cubic Laves phase Pd2Sr | r2SCAN meta-GGA | R(450 nm): 46 % | R(550 nm): 61 % | R(633 nm): 57 % | R(650 nm): 56 %
Mg3In6Ga2 in I4/mmm | r2SCAN meta-GGA | R(450 nm): 77 % | R(550 nm): 77 % | R(633 nm): 73 % | R(650 nm): 73 %
BiIn2Ba in Cmcm | r2SCAN+rVV10 | R(450 nm): 54 % | R(550 nm): 50 % | R(633 nm): 45 % | R(650 nm): 46 %
Al7Pt4Y3 in C2/m | r2SCAN meta-GGA | R(450 nm): 52 % | R(550 nm): 59 % | R(633 nm): 61 % | R(650 nm): 61 %
Mg2Zr3Ag2 in Cmmm | r2SCAN meta-GGA | R(450 nm): 61 % | R(550 nm): 69 % | R(633 nm): 71 % | R(650 nm): 71 %
ordered Mg0.5Zn0.5Al in I-4m2 | r2SCAN meta-GGA | R(450 nm): 86 % | R(550 nm): 86 % | R(633 nm): 83 % | R(650 nm): 82 %
SnIn2Pd3Sc3 in Amm2 | r2SCAN meta-GGA | R(450 nm): 47 % | R(550 nm): 56 % | R(633 nm): 55 % | R(650 nm): 56 %
W2VSi6 in C222 | r2SCAN meta-GGA | R(450 nm): 47 % | R(550 nm): 52 % | R(633 nm): 54 % | R(650 nm): 54 %